{"formula": "Pt adatom on free-standing phosphorene", "xc": "hybrid DFT (HSE06)", "remark": "such sites, shapes and spins missed their lab check", "Pt height above the top atomic layer in charge state -1 [Å]": 0.47, "Bader net charge on platinum in charge state -1 [e]": -0.33}